crystal	space group	functional	formation energy [eV per atom]
Ta4VW5	P4/mmm, No. 123	r2SCAN	-0.08